Calculated properties

Within r2SCAN, V on Cu's site in Cu (Fm-3m) (108-site supercell) is found to have a Bader charge of V of 1.02 e, a shortest V-Cu distance of 2.56 Å, a displacement of V off the lattice site of 0.00 Å, a coordination number of V of 12, a relaxation volume of 4.0 Å³ and an isotropic value of the elastic dipole tensor of 4.1 eV.
The etch step *Ta + *OH + HF(g) + H2O(g) → *Ta-F + H2O(g) + H2O(g) (HF turning OH into H2O, with H2O as the proton's relay) on amorphous Ta2O5 with a surface OH concentration of 4.7 × 10¹⁴ cm⁻² (at a site with one Ta that starts bonded to O at 1.88, O at 1.89, O at 1.90, O at 1.91 and O at 2.05 Å, 1.27 nm² cell) was studied in HSE06-D3(BJ)//r2SCAN+rVV10 (remark: one patch of a glass that a learned potential made; the surface is metastable, as it has a lower form), where its calculated gap of the thin slab with its surface states (before the step) equals 4.80 eV, its highest occupied level of the slab (before the step, relative to vacuum) equals -7.42 eV, its lowest unoccupied level of the slab (before the step, relative to vacuum) equals -2.62 eV, its calculated gap of the thin slab with its surface states (after the step, with any gaseous product gone) equals 4.78 eV, its highest occupied level of the slab (after the step, with any gaseous product gone, relative to vacuum) equals -7.83 eV and its lowest unoccupied level of the slab (after the step, with any gaseous product gone, relative to vacuum) equals -3.04 eV.